Simulation summary

With GGA-PBEsol, we obtain for Al2B2P3Sb (space group P3m1, #156) a heat of formation of -0.07 eV/atom. Calculations on NiAg2In3 (space group P3m1, #156) with GGA-PBEsol yield a heat of formation of 0.12 eV/atom. With r²SCAN, we obtain for Ag8In3Au (space group R3m, #160) a heat of formation of 0.06 eV/atom. With rVV10, we obtain for C10H12P2O8S2 (space group P-1, #2) a heat of formation of -0.36 eV/atom. Calculations on LaAuOS (space group Cmme, #67) with BLYP (remark: doubtful: it includes the strain energy of another functional's geometry) yield a heat of formation of -2.01 eV/atom. Calculations on LuZr4In (space group Cmmm) with LDA (remark: doubtful: it includes the strain energy of another functional's geometry) yield a heat of formation of -0.14 eV/atom. Calculations on Li4Au3Sb (space group I4/mmm, #139) with HSE yield a heat of formation of -0.53 eV/atom. Calculations on Cs3RhF6 (space group Fm-3m, #225) with HSE yield a heat of formation of -2.53 eV/atom. Calculations on CdGeAl2O5 (space group P3m1, #156) with RPA@r2SCAN yield a heat of formation of -2.03 eV/atom. Calculations on PbSb2O6-type SrSb2O6 (space group P-31m, #162) with LDA (remark: doubtful: it includes the strain energy of another functional's geometry) yield a heat of formation of -2.23 eV/atom. Calculations on Ag2PdSn (space group P3m1, #156) with PET-OMat-S (machine-learned potential) yield a heat of formation of -0.06 eV/atom. Calculations on ordered TiSe0.25Te1.75 (space group Pm, #6) with LDA (remark: doubtful: it includes the strain energy of another functional's geometry) yield a heat of formation of -0.62 eV/atom. With OFR2, we obtain for ScAuGa (space group P-6m2, #187) a heat of formation of -0.76 eV/atom. With LDA, we obtain for Ag3NbP2Cl2 (space group Fmm2, #42) a heat of formation of -0.27 eV/atom. Calculations on Co3GaAl2 (space group I4/mmm) (I4/mmm order with 56% unlike pairs) with WC (remark: doubtful: it includes the strain energy of another functional's geometry) yield a heat of formation of -0.51 eV/atom. Calculations on TaW6Ru (space group P4/mmm) with rev-vdW-DF2 yield a heat of formation of 0.04 eV/atom. Calculations on Ni5S5O3 (space group Cm, #8) with MS1 (remark: doubtful: it includes the strain energy of another functional's geometry) yield a heat of formation of -0.40 eV/atom. With GGA-PBEsol, we obtain for Rh2CoPtAl4 (space group R-3m, #166) a heat of formation of -0.91 eV/atom. With PET-MAD-S 1.6 (machine-learned potential), we obtain for Ba3Zn2Ge2 (space group Immm) a heat of formation of -0.56 eV/atom. Calculations on ScCo (space group Cmcm, #63) with MACE-MPA-0 (machine-learned potential) yield a heat of formation of -0.26 eV/atom. Calculations on MnCr2PbSe6 (space group R3, #146) with rSCAN (remark: doubtful: it includes the strain energy of another functional's geometry) yield a heat of formation of -0.62 eV/atom. With SevenNet-0+D3(BJ) (machine-learned potential), we obtain for In5Al2P5As2 (space group Imm2, #44) a heat of formation of -0.27 eV/atom. Calculations on HfSnMo2O10 (space group P-1, #2) with BEEF-vdW (remark: doubtful: it includes the strain energy of another functional's geometry) yield a heat of formation of -2.24 eV/atom. With HSE, we obtain for B3Al5As3Sb5 (space group R3m, #160) (remark: doubtful: it includes the strain energy of another functional's geometry) a heat of formation of 0.02 eV/atom. Calculations on WPt2S4Se2 (space group P3m1, #156) with HSE (remark: doubtful: it includes the strain energy of another functional's geometry) yield a heat of formation of -0.37 eV/atom. With GGA-PBEsol, we obtain for K2PbCd2Te4 (space group C2/m) a heat of formation of -0.62 eV/atom. With GGA-PBEsol, we obtain for MnGeS4 (space group C2/m, #12) (remark: doubtful: it includes the strain energy of another functional's geometry) a heat of formation of -0.46 eV/atom. With TM, we obtain for Cu4AgSn (space group C2, #5) (remark: doubtful: it includes the strain energy of another functional's geometry) a heat of formation of 0.01 eV/atom. Calculations on C12H16CdN2Te8 (space group C2/m, #12) with TM (remark: doubtful: it includes the strain energy of another functional's geometry) yield a heat of formation of 0.20 eV/atom. Calculations on MoRu8 (space group I4/mmm, #139) with AM05 (remark: doubtful: it includes the strain energy of another functional's geometry) yield a heat of formation of 0.11 eV/atom. Calculations on LaGdGeN2O2 (space group P3m1) with GGA-PBEsol yield a heat of formation of -1.82 eV/atom. Calculations on CsTlSe (space group P4/nmm, #129) with SCAN yield a heat of formation of -0.83 eV/atom.